Computed values

r2SCAN+rVV10 predicts that MoOCl4 adsorbed on a full inhibitor layer of ethanol (bound by EtOH + OH* → C2H5O* + H2O; 3.4 per nm²) on amorphous SiO$_2$ with 4.1 OH/nm² (surface cell area 1.45 nm²) (remark: one patch of a glass that a learned potential made; the slab has a lower form) has a shortest distance from the molecule's Cl to the surface's O of 3.08 Å, a height of the precursor's Mo above the undisturbed layer's top heavy atom of 0.2 Å and a net Bader charge of the adsorbed molecule of -0.01 e.